Calculated properties

According to LAK, BiFeTe (P21/c) has a formation energy of 0.45 eV/atom. According to MACE-MPA-0 (machine-learned potential), MgPb4S5 (R-3m) has a formation energy of -0.68 eV/atom. At the PET-OMAD-S (machine-learned potential) level, AuCaAs (P-62m) shows a formation energy of -0.84 eV/atom. According to TM, Pd4Ge (Cmmm) has a formation energy of -0.32 eV/atom. According to MACE-MPA-0 (machine-learned potential), GaNiMgSr (R3m) has a formation energy of -0.24 eV/atom. According to r2SCAN+SOC, AlTlCu2SeS3 (P1) has a formation energy of -0.61 eV/atom. According to vdW-DF, CdCsP (P63/mmc) has a formation energy of -0.51 eV/atom. At the SevenNet-l3i5 (machine-learned potential) level, MgB2O4 (Cccm) shows a formation energy of -2.35 eV/atom. According to HSE06, Pb4Al4Sc3Y (Cm) has a formation energy of -0.32 eV/atom. According to r²SCAN, Al7P5Sb2 (R3m) has a formation energy of -0.54 eV/atom. At the vdW-DF level, ordered GaSi0.75Ge0.25Te (Cm) shows a formation energy of -0.25 eV/atom. According to PBEsol+D3(BJ), BeZn4S3Se2 (R3m) has a formation energy of -0.76 eV/atom.